NbRuGe in P-6m2
functional: SCAN
mean density of states in a window of roughly ±0.2 eV centred on E$_F$: 0.455 states/eV per atom
Fermi-surface average of v$_F$: 6.157 10⁵ m/s

Na$_2$KAt$_3$ in P-3m1
functional: PET-MAD-S 1.6 (machine-learned potential)
remark: without LO-TO splitting
highest-frequency Γ mode without LO–TO splitting: 151 1/cm

HfZr$_2$SiO$_8$ in I-42m
functional: hybrid DFT (HSE06)
computed bandgap: 5.7 eV

KNa$_2$H$_3$ in Immm
functional: hybrid DFT (HSE06)
computed bandgap: 4.1 eV

Au$_2$In in Fd-3m
functional: DFT (r2SCAN)
ΔE$_f$: -0.1 eV per atom

Au$_2$Ga in P6$_3$/mmc
functional: PET-OMat-S (machine-learned potential)
ΔE$_f$: -0.1 eV per atom

BaPbS2 in Pm
functional: DFT-PBEsol
bulk modulus: 38 GPa

SiN2 in Pa-3, -1% uniaxial strain along [111]
functional: DFT-PBEsol
remark: without LO-TO splitting
highest-frequency Γ mode without LO–TO splitting: 1039 1/cm

Hf$_4$FeNi in P4/mmm
functional: DFT (r2SCAN)
density: 13.05 g/cm3
average nearest-neighbour interatomic distance: 2.742 Å
lattice constant a: 3.167 Å
c-axis lattice parameter: 10.51 Å
mean distance between the hafnium site and the 14 closest atoms: 3.052 Å

Ba3BPO3 in P63/mmc
functional: MS-PBEl
ΔE$_f$: -2.3 eV per atom

NaO$_2$Cl in C2/c, -0.5% [001] uniaxial strain
functional: DFT-PBEsol
static ε$_r$: 5

Sc$_2$Ni$_2$GeSi in P-6m2
functional: r2SCAN+SOC
remark: doubtful
mean density of states in a window of roughly ±0.2 eV centred on E$_F$: 0.434 states/eV per atom